DFT results

Crystal & Space group & Case & Theory & Remark & F 1s core-level binding energy shift relative to substitutional F on the O site in charge state +1 [eV] \\
\hline
HZO (HfZrO$_4$) & Pc, #7 & C$_{O}$–F$_{O}$ pair, polar orthorhombic phase, Hf and Zr in alternate (001) planes, charge -1, on the O site with 2 Hf at 2.12 to 2.24 Å and 2 Zr at 2.15 to 2.26 Å and the O site with 2 Zr at 2.03 to 2.16 Å and 1 Hf at 2.13 Å, atom: F with 2 Zr at 2.09 to 2.37 Å, 1 Hf at 2.27 Å, 1 C at 2.59 Å and 3 O at 2.66 to 2.69 Å, part of the defect & HSE06 ΔSCF on r²SCAN geometries & such values missed their lab check, which had only other elements & -0.63 \\